A complex of a Hf substitutional on Y and a N substitutional on O (Hf_{Y}–N_{O}) in cubic O₃Y₂ (space group Ia3̄) (charge +1, spin 1/2, on the Y site with 6 O at a mean 2.28 Å, about C1 symmetry, nucleus: Y with 5 O at 2.21 to 2.31 Å and 1 N at 2.50 Å, 2.5 Å from the atom with the most spin) was studied in DD-PBE0 on HSE06 geometries, where its net spin on the atom (in its Voronoi cell) equals 0.031 electrons.
Within r2SCAN, a Zn atom (bonded to 4 O; 3.93 Å from the defect) at an O vacancy holding one H (charge +1; as H on metal; the missing O was bonded to 3 Ga; nearest metals Ga at 1.6 Å, Ga at 2.7 Å, Ga at 3.2 Å, Ga at 3.4 Å and Zn at 3.4 Å) in amorphous Ga-Zn-O with Ga:Zn = 2:1 (remark: not checked against measurements; a learned potential made the glass; without the cell's charged background, about 0.2 eV higher per unit of positive charge; with the core hole its sign may differ) is found to have an initial-state Zn 1s binding-energy shift (relative to its element's mean in the defect-free film) of -0.18 eV and an initial-state Zn 1s binding-energy shift (relative to the same atom without the defect) of -0.01 eV.
A surface Ga atom (bonded to 3 O, and to N of the adsorbate; 0.3 Å below the adsorbate-free surface's top heavy atom) beside reacted SiH(NMe2)3 (split into C4H12N2Si (on Ga and O), H (on Ga) and C2H6N (on Ga)) on bare (010)-oriented β-Ga₂O₃ surface (coverage 0.73 per nm²) was studied in PBEsol ΔSCF on r²SCAN+rVV10 geometries (remark: its lab check passed, but had no case like this; the surface is metastable, as it has a lower form; other products may be lower), where its core-level Ga 2p3/2 binding-energy shift (relative to the substrate's own line) equals 0.11 eV.
Within PBEsol, the band of the scissor of NH2 bonded to N and Ru (one mode per cell) at the reacting site after the step O-Ru(EtCp)* + N2H4 → O-Ru(NHNH2)* + EtCpH (earlier: Ru(EtCp)(dmpd) binds at O-H and loses dmpd as Hdmpd; dmpd = 2,4-dimethylpentadienyl) on α-cristobalite SiO₂(101) surface with 4.9 single silanol groups per nm² (1.6 nm² cell) (remark: such values missed their lab check in r2SCAN+rVV10; the product may have lower forms) is found to have a harmonic wavenumber of 1560 cm-1.
Within r²SCAN on HSE06 geometries, a complex of In at a substitutional site and Cr at an interstitial site (In_{Si}–Crᵢ) in diamond cubic Si (space group Fd3̄m) (charge +1, spin 2, about Cs symmetry, nucleus: Si with 3 Si at 2.34 to 2.37 Å, 1 In at 2.58 Å and 1 Cr at 2.85 Å, 2.85 Å from the atom with the most spin) is found to have a net spin on the atom (in its Voronoi cell) of 0.058 electrons.
The reaction SiH4(g) + H* → SiH3* + H2(g) (exchange with a surface group; the molecule's Si atom gives one of its own H atoms to the leaving group, and takes the surface's) at a surface Si atom on H:3C-SiC(001) (2×1 reconstruction) (1.52 nm² cell) was studied in HSE06-D3(BJ)//r²SCAN+rVV10 (remark: not checked against measurements), where its activation barrier (from the adsorbed state) equals 2.39 eV, its transition-state energy (relative to the separated reactants) equals 2.14 eV, its reverse barrier (from the adsorbed products) equals 2.20 eV and its overall barrier (largest rise from any state to a later one, desorption included) equals 2.39 eV.
Within HSE06, a complex of a Na substitutional on Zn and a Na substitutional on Zn (Na_{Zn}–Na_{Zn}) in wurtzite OZn (charge -1, spin 1/2, about Cs symmetry, nucleus: Zn with 4 O at 1.96 to 1.98 Å, 4.81 Å from the atom with the most spin, mean of 2 alike) (remark: the isotropic part lacks core polarization) is found to have an isotropic ⁶⁷Zn hyperfine coupling a of -0.88 MHz and an axial ⁶⁷Zn hyperfine coupling b (A∥ = a + 2b) of 0.14 MHz.
A Ga atom (bonded to 4 O; 3.43 Å from the defect) at interstitial H (charge -1; as a hydroxyl; nearest metals Ga at 2.3 Å, Zn at 2.6 Å, Ga at 2.6 Å, In at 2.8 Å and Zn at 2.9 Å) in a-In–Ga–Zn–O with cation ratio In:Ga:Zn = 1:4:1 was studied in LAK on r²SCAN geometries (remark: such values missed their lab check; a learned potential made the glass; metals trap two of the electrons, and in HSE06 such forms are almost never as stable as charge +1; includes a lasting rearrangement of the glass), where its quadrupole coupling C_Q of ⁷¹Ga equals -13.0 MHz.
Within r²SCAN + one-dimensional multiphonon theory with HSE06 coupling, interstitial W in zinc-blende GaAs (space group F-43m) (net spin 2 μB at charge +2 and 1 μB at charge +1) (remark: from an extrapolated curve; such values missed their lab check badly, and real capture can be far faster) is found to have a direct multiphonon capture cross-section at 300 K (hole capture at charge +1) of 4.1e-16 cm².
An ordered monolayer of the carboxylic acid C7H6O2 (R-COOH → RCOO* + H*, R = phenyl, H* on a surface anion) on bare tetragonal SrTiO3(001), TiO2-ended (4.95 molecules per nm², 3 per cell) was studied in BEEF-vdW on rev-vdW-DF2 geometries (remark: this kind of calculation missed its lab check; such changes were mostly too negative), where its change in work function on coating (the step in the vacuum level, with no band bending) equals -1.05 eV.
HCOOH(ad) on an Ir(111) slab preloaded with 1.9 acac ligands per nm² (1.61 nm² cell, acac: acetylacetonate) was studied in rev-vdW-DF2, where its net Bader charge on the adsorbate equals -0.01 e, its work function change on adsorption equals -0.14 eV and its highest harmonic wavenumber of the adsorbate equals 2934 cm-1.
a 6-atom Mn cluster on TiN(111), with a full layer of O in the places of the next N (lowest flat-lying form) was studied in r²SCAN+rVV10 (remark: an idealized termination), where its shortest Mn-Mn distance within the cluster equals 2.90 Å, its shortest distance to a surface O atom equals 2.08 Å, its net Bader charge on the cluster equals 5.03 e, its net Hirshfeld spin moment on the cluster equals 0.7 μB and its adhesion energy against the free cluster frozen in this shape (positive if bound) equals 10.53 eV.
the gas-phase dissociation Co(CO)2(NO)(NMe3)⁺ → Co(CO)2(NO)⁺ + NMe3 was studied in ωB97M-V//ωB97X-D3(BJ) (remark: not checked against measurements; spin-contaminated), where its dissociation energy at 0 K equals 1.83 eV.
Within LAK with a full core hole on r²SCAN geometries, an O atom (neighbours Ga at 1.96 Å (which has 4 O), In at 2.09 Å (5 O), In at 2.17 Å (5 O), Zn at 2.25 Å (5 O); 1.8 Å from the defect) at an O vacancy (charge +2; the missing O was bonded to 2 In and 1 Ga; nearest metals In at 2.0 Å, Ga at 2.1 Å, Ga at 2.5 Å, In at 2.7 Å and Ga at 3.3 Å) in a-InGaZnO₄ obtained at a quenching rate of 3 K ps⁻¹ (1 eV broadening, energy scale calibrated to ZnO's measured peak) (remark: such values missed their lab check; a learned potential made the glass) is found to have an onset of the O K-edge absorption (where the cross-section reaches 0.25 Mb) of 531.83 eV, a centroid of the O K-edge absorption (over 528 to 548 eV) of 538.53 eV, a peak energy of the O K-edge absorption (1st of 2 peaks) of 533.4 eV and a peak energy of the O K-edge absorption (2nd of 2 peaks) of 541.3 eV.
The reaction Si-O + H2 → Si-H + H-O of one molecule with one Si-O bond in a-La₂Si₂O₇ (at the bond with the lowest transition state found) was studied in r²SCAN+rVV10 (remark: barely checked against measurements; a learned potential made the glass; probably about 0.2 eV too low, to judge by coupled cluster on molecules; the search is unsure in glasses with a metal; the attacked bond doesn't fully break), where its activation barrier (from the molecule's lowest state beside the bond) equals 1.30 eV.
Within rev-vdW-DF2, ε-TaN(101̄1), N termination, with B in a subsurface interstitial site (1.2 B atoms/nm², most stable site 2.15 to 4.3 Å deep) is found to have a vibrational frequency of B in the fixed host (lowest of three modes) of 427 cm⁻¹, a vibrational frequency of B in the fixed host (middle of three modes) of 850 cm⁻¹ and a vibrational frequency of B in the fixed host (highest of three modes) of 865 cm⁻¹.